DFT results

| Formula | System | Functional | Remark | Quadrupole coupling C_Q of ¹⁷O [MHz] |
|---|---|---|---|---|
| a-InGaZnO₄ (low density, 5.24 g/cc) | O atom (bonded to 2 In and 2 Zn at 1.92 to 2.21 Å), defect-free, quenched sample 2 | LAK on r2SCAN geometries | such values missed their lab check; a learned potential made the glass | -1.80 |